[TPSS] tetragonal Ta4WRu [P4/mmm]: average DOS within approximately ±0.2 eV of the Fermi level = 0.506 states/eV per atom
[HSE06] tetragonal Zr2ZnSi [P4/mmm]: average DOS within approximately ±0.2 eV of the Fermi level = 0.695 states/eV per atom, ⟨vF⟩ = 4.483 10⁵ m/s